Computed values

We ran HSE06 on the point defect Cu_{i} in non-crystalline O45.45Si36.36N18.18 (mean over sites) (remark: this method missed its lab check in oxides; a learned potential made the glass; HSE06 spreads holes too much in silica; only 1 of 6 sites gave a value) and found that its vertical defect level above Ev, charge state +1 to 0 is 5.40 eV and its Ec − E_vert(+1→0) is 0.54 eV.

We ran HSE06 on the point defect Mo_{Ga} in non-crystalline O60Ga40 (mean over sites) (remark: this method missed its lab check; a learned potential made the glass) and found that its vertical defect level above Ev, charge state +3 to +2 is 3.01 eV, its Ec − E_vert(+3→+2) is 0.74 eV, its vertical defect level above Ev, charge state +2 to +3 is 0.55 eV, its Ec − E_vert(+2→+3) is 3.20 eV, its vertical defect level above Ev, charge state +1 to +2 is 1.18 eV and its Ec − E_vert(+1→+2) is 2.57 eV.

We ran HSE06 on the point defect C_{i} in non-crystalline O60La40 (mean over sites) (remark: this method missed its lab check; a learned potential made the glass) and found that its vertical defect level above Ev, charge state -1 to -2 is 4.41 eV, its Ec − E_vert(-1→-2) is 0.38 eV, its vertical defect level above Ev, charge state -2 to -1 is 2.40 eV, its Ec − E_vert(-2→-1) is 2.39 eV, its vertical defect level above Ev, charge state -3 to -2 is 2.20 eV and its Ec − E_vert(-3→-2) is 2.59 eV.

We ran HSE06 on Se on In's site in amorphous InGaZnO4 (mean over sites) (remark: this method missed its lab check; a learned potential made the glass; only 3 of 6 sites gave a value; often inside a band) and found that its vertical defect level above Ev, charge state +2 to +3 is -0.66 eV, its Ec − E_vert(+2→+3) is 3.29 eV, its vertical defect level above Ev, charge state +1 to +2 is -0.34 eV and its Ec − E_vert(+1→+2) is 3.03 eV.

When C on O's site in amorphous Si2N2O (mean over sites) is calculated with HSE06 (remark: this method missed its lab check in oxides; a learned potential made the glass; only 3 of 6 sites gave a value), the vertical defect level above Ev, charge state 0 to +1 is 0.33 eV and the Ec − E_vert(0→+1) is 4.34 eV.

We ran HSE06 on Mo on Zr's site in amorphous ZrO2 (mean over sites) (remark: this method missed its lab check; a learned potential made the glass) and found that its vertical defect level above Ev, charge state +2 to +1 is 3.50 eV, its Ec − E_vert(+2→+1) is 1.71 eV, its vertical defect level above Ev, charge state +1 to +2 is 1.19 eV, its Ec − E_vert(+1→+2) is 4.02 eV, its vertical defect level above Ev, charge state +1 to 0 is 4.17 eV and its Ec − E_vert(+1→0) is 1.04 eV.

When interstitial Pt in amorphous Si3N4 (mean over sites) is calculated with HSE06 (remark: this method missed its lab check in oxides; a learned potential made the glass), the vertical defect level above Ev, charge state +2 to +1 is 2.29 eV, the Ec − E_vert(+2→+1) is 1.94 eV, the vertical defect level above Ev, charge state +1 to 0 is 2.05 eV, the Ec − E_vert(+1→0) is 2.16 eV, the vertical defect level above Ev, charge state 0 to +1 is 0.09 eV and the Ec − E_vert(0→+1) is 4.13 eV.

We ran HSE06 on the point defect Al_{i} in non-crystalline Al50N50 (mean over sites) (remark: this method missed its lab check in oxides; a learned potential made the glass) and found that its vertical defect level above Ev, charge state +2 to +3 is 0.17 eV and its Ec − E_vert(+2→+3) is 3.30 eV.

When the point defect As_{Al} in non-crystalline O60Al40 (mean over sites) is calculated with HSE06 (remark: this method missed its lab check; a learned potential made the glass; often inside a band), the vertical defect level above Ev, charge state 0 to +1 is 0.11 eV and the Ec − E_vert(0→+1) is 5.35 eV.

We ran HSE06 on the point defect Sn_{Si} in non-crystalline O66.67Hf16.67Si16.67 (mean over sites) (remark: this method missed its lab check; a learned potential made the glass; only 3 of 6 sites gave a value) and found that its vertical defect level above Ev, charge state 0 to -1 is 6.01 eV and its Ec − E_vert(0→-1) is -0.04 eV.

When the point defect F_{N} in non-crystalline Al42.86O42.86N14.29 (mean over sites) is calculated with HSE06 (remark: this method missed its lab check in oxides; a learned potential made the glass; only 3 of 6 sites gave a value), the vertical defect level above Ev, charge state 0 to +1 is 1.04 eV and the Ec − E_vert(0→+1) is 3.69 eV.

When Mo on Si's site in amorphous SiO2 (mean over sites) is calculated with HSE06 (remark: this method missed its lab check; a learned potential made the glass; HSE06 spreads holes too much in silica), the vertical defect level above Ev, charge state +2 to +1 is 2.81 eV, the Ec − E_vert(+2→+1) is 4.68 eV, the vertical defect level above Ev, charge state +1 to +2 is -0.02 eV, the Ec − E_vert(+1→+2) is 7.51 eV, the vertical defect level above Ev, charge state +1 to 0 is 4.61 eV and the Ec − E_vert(+1→0) is 2.88 eV.

When the point defect Nb_{Hf} in non-crystalline O66.67Hf33.33 (mean over sites) is calculated with HSE06 (remark: this method missed its lab check; a learned potential made the glass), the vertical defect level above Ev, charge state +1 to 0 is 4.79 eV, the Ec − E_vert(+1→0) is 0.83 eV, the vertical defect level above Ev, charge state 0 to +1 is 2.60 eV, the Ec − E_vert(0→+1) is 3.02 eV, the vertical defect level above Ev, charge state 0 to -1 is 5.44 eV and the Ec − E_vert(0→-1) is 0.17 eV.

We ran HSE06 on a vanadium-on-zirconium substitution in non-crystalline O66.67Zr16.67Si16.67 (mean over sites) (remark: this method missed its lab check; a learned potential made the glass; only 3 of 6 sites gave a value; often inside a band) and found that its vertical defect level above Ev, charge state -1 to -2 is 6.03 eV and its Ec − E_vert(-1→-2) is -0.40 eV.

When Zr on Ti's site in amorphous TiO2 (mean over sites) is calculated with HSE06 (remark: this method missed its lab check; a learned potential made the glass), the vertical defect level above Ev, charge state +1 to 0 is 2.44 eV and the Ec − E_vert(+1→0) is 1.80 eV.

When the point defect Cu_{i} in non-crystalline O60Sr20Ti20 (mean over sites) is calculated with HSE06 (remark: this method missed its lab check; a learned potential made the glass; only 3 of 6 sites gave a value; often inside a band), the vertical defect level above Ev, charge state +2 to +3 is -0.49 eV and the Ec − E_vert(+2→+3) is 5.36 eV.

We ran HSE06 on the point defect F_{i} in non-crystalline O45.45Hf18.18Si18.18N18.18 (mean over sites) (remark: this method missed its lab check in oxides; a learned potential made the glass; only 3 of 6 sites gave a value) and found that its vertical defect level above Ev, charge state 0 to -1 is 2.47 eV and its Ec − E_vert(0→-1) is 1.94 eV.

We ran HSE06 on the point defect Sc_{Ta} in non-crystalline O71.43Ta28.57 (mean over sites) (remark: this method missed its lab check; a learned potential made the glass) and found that its vertical defect level above Ev, charge state -1 to -2 is 3.26 eV and its Ec − E_vert(-1→-2) is 1.63 eV.

When Sr on La's site in amorphous La2Si2O7 (mean over sites) is calculated with HSE06 (remark: this method missed its lab check; a learned potential made the glass), the vertical defect level above Ev, charge state 0 to -1 is 2.97 eV and the Ec − E_vert(0→-1) is 2.91 eV.

When the point defect I_{O} in non-crystalline O62.5Al25Hf12.5 (mean over sites) is calculated with HSE06 (remark: this method missed its lab check; a learned potential made the glass), the vertical defect level above Ev, charge state -1 to 0 is 3.37 eV and the Ec − E_vert(-1→0) is 2.41 eV.

When the point defect O_{i} in non-crystalline O60Zn20Sn20 (mean over sites) is calculated with HSE06 (remark: this method missed its lab check; a learned potential made the glass), the vertical defect level above Ev, charge state -2 to -1 is 0.31 eV and the Ec − E_vert(-2→-1) is 2.17 eV.

When Ga on Al's site in amorphous Al2SiO5 (mean over sites) is calculated with HSE06 (remark: this method missed its lab check; a learned potential made the glass; HSE06 spreads holes too much in silica; often inside a band), the vertical defect level above Ev, charge state -1 to -2 is 6.51 eV and the Ec − E_vert(-1→-2) is -0.77 eV.

When the point defect Mg_{i} in non-crystalline O60Y40 (mean over sites) is calculated with HSE06 (remark: this method missed its lab check; a learned potential made the glass; only 2 of 6 sites gave a value), the vertical defect level above Ev, charge state +1 to +2 is 3.06 eV and the Ec − E_vert(+1→+2) is 2.13 eV.

When the point defect O_{i} in non-crystalline O66.67Ge33.33 (mean over sites) is calculated with HSE06 (remark: this method missed its lab check; a learned potential made the glass), the vertical defect level above Ev, charge state +1 to 0 is 3.93 eV, the Ec − E_vert(+1→0) is 1.30 eV, the vertical defect level above Ev, charge state -1 to 0 is 0.51 eV, the Ec − E_vert(-1→0) is 4.72 eV, the vertical defect level above Ev, charge state -2 to -1 is 1.39 eV and the Ec − E_vert(-2→-1) is 3.82 eV.